Calculated properties

crystal	method	remark	bond strength (BDE, 0 K) [eV]
gas-phase dissociation Ir(MeCp)(C2H4) → Ir(C2H4) + MeCp	r2SCAN-D4//ωB97X-D3(BJ)	not checked against measurements	3.85
the gas-phase dissociation SnH3Me → SnH2Me + H	PBE0-D3(BJ)//ωB97X-D3(BJ)	not checked against measurements	3.11
gas-phase dissociation InMe(OH)2 → InMe(OH) + OH	B2GP-PLYP-D3(BJ)//ωB97X-D3(BJ)	not checked against measurements	3.71
gas-phase dissociation SiEtF → SiF + C2H5	PBE0-D3(BJ)//ωB97X-D3(BJ)	not checked against measurements	2.91